Simulation summary

r2SCAN predicts that AlTi4W5 in P4/mmm (remark: doubtful) has a vL (polycrystal) of 4.699 km/s, a shear sound speed (polycrystalline) of 2.027 km/s and a Debye temperature from elastic constants of 272.1 K. PET-OMat-S (machine-learned potential) predicts that cubic WRuCo4 in F-43m, cubic has a vL (polycrystal) of 4.953 km/s, a shear sound speed (polycrystalline) of 3.028 km/s and a Debye temperature from elastic constants of 436.0 K. PBEsol predicts that EuIn2 in Imma (on the lattice of EuCd2) has a vL (polycrystal) of 3.549 km/s, a shear sound speed (polycrystalline) of 2.075 km/s and a Debye temperature from elastic constants of 234.4 K. SevenNet-0 (machine-learned potential) gives LaPd5 in F-43m a vL (polycrystal) of 3.920 km/s, a shear sound speed (polycrystalline) of 1.734 km/s and a Debye temperature from elastic constants of 220.6 K. PET-OMat-S (machine-learned potential) predicts that cubic Rh7Zn in Fm-3m, cubic has a vL (polycrystal) of 5.753 km/s, a shear sound speed (polycrystalline) of 3.198 km/s and a Debye temperature from elastic constants of 440.0 K. EAM (force field) predicts that cubic Cu7Ag in Fm-3m, cubic has a vL (polycrystal) of 3.942 km/s, a shear sound speed (polycrystalline) of 1.519 km/s and a Debye temperature from elastic constants of 220.0 K. PET-OMAD-S (machine-learned potential) predicts that cubic ZrBi in P213, cubic has a vL (polycrystal) of 3.757 km/s, a shear sound speed (polycrystalline) of 2.000 km/s and a Debye temperature from elastic constants of 231.4 K. SevenNet-0 (machine-learned potential) gives cubic NiSi2 in Fm-3m, cubic a vL (polycrystal) of 6.138 km/s, a shear sound speed (polycrystalline) of 2.177 km/s and a Debye temperature from elastic constants of 310.1 K. PBEsol predicts that cubic ScAuPd4 in F-43m, cubic has a vL (polycrystal) of 4.772 km/s, a shear sound speed (polycrystalline) of 2.443 km/s and a Debye temperature from elastic constants of 322.0 K. SevenNet-0 (machine-learned potential) gives Ir7Ni in Fm-3m a vL (polycrystal) of 4.608 km/s, a shear sound speed (polycrystalline) of 1.924 km/s and a Debye temperature from elastic constants of 267.1 K. r2SCAN gives orthorhombic Mo2IrCo2Pt3 in Pmm2, orthorhombic a vL (polycrystal) of 5.147 km/s, a shear sound speed (polycrystalline) of 2.691 km/s and a Debye temperature from elastic constants of 369.6 K. MACE-MPA-0 (machine-learned potential) gives cubic La6C2SnSb in Fm-3m, cubic a vL (polycrystal) of 3.757 km/s, a shear sound speed (polycrystalline) of 2.012 km/s and a Debye temperature from elastic constants of 222.1 K. PET-OMat-S (machine-learned potential) gives cubic ReFe2Si in Fm-3m, cubic a vL (polycrystal) of 5.638 km/s, a shear sound speed (polycrystalline) of 2.514 km/s and a Debye temperature from elastic constants of 368.5 K. SevenNet-0 (machine-learned potential) predicts that cubic Ir7Cd in Fm-3m, cubic (on the lattice of Ir7Ga) has a vL (polycrystal) of 4.545 km/s, a shear sound speed (polycrystalline) of 1.876 km/s and a Debye temperature from elastic constants of 258.6 K. PET-OMat-S (machine-learned potential) gives MgYCu2 in Fm-3m a vL (polycrystal) of 4.089 km/s, a shear sound speed (polycrystalline) of 1.791 km/s and a Debye temperature from elastic constants of 228.5 K. r2SCAN predicts that hexagonal ordered Sn0.5Ge0.5 in P63mc, hexagonal has a vL (polycrystal) of 4.314 km/s, a shear sound speed (polycrystalline) of 2.554 km/s and a Debye temperature from elastic constants of 274.9 K. r2SCAN predicts that orthorhombic ordered AlP0.25As0.75 in Amm2, orthorhombic has a vL (polycrystal) of 6.477 km/s, a shear sound speed (polycrystalline) of 3.716 km/s and a Debye temperature from elastic constants of 437.0 K. r2SCAN gives rhombohedral ordered YTe0.5S0.5 in R-3m, rhombohedral a vL (polycrystal) of 4.846 km/s, a shear sound speed (polycrystalline) of 2.671 km/s and a Debye temperature from elastic constants of 302.9 K. SG4 gives orthorhombic BeCd3Se2Te2 in Pmm2, orthorhombic a vL (polycrystal) of 3.598 km/s, a shear sound speed (polycrystalline) of 1.738 km/s and a Debye temperature from elastic constants of 191.9 K. GFN1-xTB (tight binding) predicts that cubic Cu7Cd in Fm-3m, cubic (on the lattice of Cu7In) has a vL (polycrystal) of 3.139 km/s, a shear sound speed (polycrystalline) of 1.278 km/s and a Debye temperature from elastic constants of 175.3 K. PBEsol gives tetragonal CuFeSb in P4/nmm, tetragonal a vL (polycrystal) of 4.555 km/s, a shear sound speed (polycrystalline) of 2.375 km/s and a Debye temperature from elastic constants of 318.6 K. LDA predicts that tetragonal CrOF2 in P4/mmm, tetragonal (remark: not the ground state) has a vL (polycrystal) of 8.659 km/s, a shear sound speed (polycrystalline) of 4.826 km/s and a Debye temperature from elastic constants of 692.7 K. MACE-MPA-0 (machine-learned potential) gives SrCu3Sn4O12 in Im-3 a vL (polycrystal) of 6.480 km/s, a shear sound speed (polycrystalline) of 3.472 km/s and a Debye temperature from elastic constants of 506.6 K. PBEsol gives tetragonal Mn3FeNi4 in P4/mmm, tetragonal a vL (polycrystal) of 5.607 km/s, a shear sound speed (polycrystalline) of 2.759 km/s and a Debye temperature from elastic constants of 407.8 K.